Calculated properties

Q: What does r²SCAN give for Hf2P7Ru12 (P-6)?
A: The net magnetization is 0.0 Bohr magnetons per atom.

Task: estimate the HSE result for AgCuHgSnTe4 (I-4).
Answer: net magnetization 0.0 Bohr magnetons per atom

Task: estimate the r²SCAN result for AlRh2Zn (P4/mmm).
Answer: net magnetization 0.0 Bohr magnetons per atom

Task: estimate the r²SCAN result for LiYbO2 (I41/amd) (remark: the magnetic order is undecided).
Answer: net magnetization 0.2 Bohr magnetons per atom

Task: estimate the r²SCAN result for B2FeInO6 (R-3).
Answer: net magnetization 0.0 Bohr magnetons per atom

Q: What does r²SCAN give for Be2Rh2Zn (I4/mmm)?
A: The net magnetization is 0.0 Bohr magnetons per atom.

Task: estimate the r²SCAN result for CrPdTi2 (P4/mmm).
Answer: net magnetization 0.1 Bohr magnetons per atom

Q: What does r²SCAN give for MoTa3 (Immm)?
A: The net magnetization is 0.0 Bohr magnetons per atom.